First-principles data

- In3NAs2 in P3m1, +3% uniaxial strain along [0001]: PBEsol (remark: doubtful) intrinsic resistivity at 300 K 77.1 uOhm cm
- Sb2Se2Te in R3m, uniaxial [1-100] strain of +1.2%: rVV10 energy relative to the unstrained structure 0.762 meV per atom, σ (uniaxial, tension positive) 0.686 GPa
- TaGdO4 in P2/c, +2% (001) biaxial strain: r2SCAN (remark: without LO-TO splitting) highest-frequency Γ mode without LO–TO splitting 791 cm^-1
- Al4P3As in Amm2: WC computed electronic band gap 1.21 eV
- Mg2Hg3Zn3Te8 in P3m1: r2SCAN average electron effective mass 0.07 m0
- Mg3RbKGeP4 in P2, +2.4% axial strain along [001] at fixed cross-section: PET-MAD-S 1.6+D3(BJ) (machine-learned potential) energy relative to the unstrained structure 1.746 meV per atom, σ (uniaxial, tension positive) 0.901 GPa
- CdInAlSe4 in I-4: PBEsol minimum optical phonon frequency ω_min at the Γ point (imaginary modes negative) 60.60 cm^-1, mean high-frequency relative permittivity 7.151, directionally averaged lattice thermal conductivity κL at 300 K 4.086 W/(m·K), lattice thermal conductivity perpendicular to the c axis at 300 K 3.739 W/(m·K), lattice thermal conductivity κL along c at 300 K 4.779 W/(m·K), average lattice thermal conductivity of the isotopically pure crystal at 300 K 4.152 W/(m·K)
- Bi2O2Te in I4/mmm, +2% uniaxial strain along [001]: r2SCAN+D3(BJ) volume per atom 20.2 Å^3/atom
- Cd5MgTe6 in C222, strained +1.5% in shear between [010] and [001]: r2SCAN energy relative to the unstrained structure 0.483 meV per atom, τ_shear 0.294 GPa
- RaSnCl5F in Cm: r2SCAN average electron effective mass 0.53 m0
- HfTa2V3C6 in P4mm: PET-MAD-S 1.6 (machine-learned potential) B0 245 GPa
- PbK2O3 in Cmc21: optPBE-vdW computed Eg^dir 1.212 eV
- HgCu2GeS2Te2 in Fmm2, (010) in-plane biaxial strain of +1.6%, no out-of-plane cell relaxation: r2SCAN (remark: without LO-TO splitting) highest-frequency Γ mode without LO–TO splitting 299 cm^-1
- TaSnK2O6 in Fm-3m: SevenNet-l3i5 (machine-learned potential) B0 155 GPa
- spinel Ga2MgO4: HSE06 formation energy -2.23 eV/atom
- AlGa2AsSb2 in P3m1: PET-MAD-S 1.6 (machine-learned potential) volume per atom 27.1 Å^3/atom
- Au2In2SnSb in P-4m2: MACE-MPA-0 (machine-learned potential) volume per atom 25.8 Å^3/atom
- SnAu4In3 in Im-3m, keeping the Mg3Au4Sn lattice: HSE06 electronic DOS in a window of about ±0.2 eV centered on the Fermi energy 0.335 states/eV per atom
- Ga2CuTa in P4/mmm: PBEsol C13 113.3 GPa, C33 265.4 GPa, C44 86.44 GPa, νH 0.283, longitudinal acoustic velocity (polycrystalline average) 4.936 km/s, transverse sound velocity vt of the polycrystalline aggregate 2.717 km/s
- BaSrMgB2O6 in Cm: r2SCAN minimum optical phonon frequency ω_min at the Γ point (imaginary modes negative) 81.61 cm^-1, mean high-frequency relative permittivity 3.132, directionally averaged long-wavelength refractive index 1.770
- AlCuTe2 in Pm: rVV10 (remark: without LO-TO splitting) highest-frequency Γ mode without LO–TO splitting 322 cm^-1
- Ti3S2Se4 in P3m1, +0.5% (0001) biaxial strain: rVV10 minimum optical phonon frequency ω_min at the Γ point (imaginary modes negative) 24.99 cm^-1
- Y2AsTe in R-3m: optB88-vdW electronic DOS in a window of about ±0.2 eV centered on the Fermi energy 0.397 states/eV per atom, Fermi-surface average of vF 5.794 10⁵ m/s
- Al7Ni in C2/m: r2SCAN volume per atom 14.9 Å^3/atom
- MgHf2C in P63/mmc: revTPSS formation energy -0.56 eV/atom
- BaY2Se3 in P-3m1: r2SCAN B0 65 GPa
- Mg2Al in P63/mmc: TM formation energy 0.05 eV/atom
- AgHf4C2S in P-6m2: optB88-vdW volume per atom 15.9 Å^3/atom
- Ga2Al2S5Se in C2: MS-B86bl reciprocal of the direction-averaged inverse hole effective mass 0.644 m0
- L12 Ru3Nb, uniaxial [001] strain of +1%: PBEsol computed electronic band gap 0.00 eV [measured: unstrained Ru3Nb (phase not stated): band gap 0 eV (a metal, no gap)]
- AgCuNb4 in P4mm: PET-OMAD-S (machine-learned potential) highest Γ-point phonon frequency of the simulation cell 222.3 cm^-1, mixing enthalpy with respect to P4/nmm Nb2Cu and P4/nmm Nb2Ag 7.501 meV per atom
- SnHgAg2S4 in I-42m, uniaxial [001] strain of -0.5%: HISS computed electronic band gap 1.54 eV [measured: unstrained SnHgAg2S4 (orthorhombic): band gap 1.38 eV (298 K)]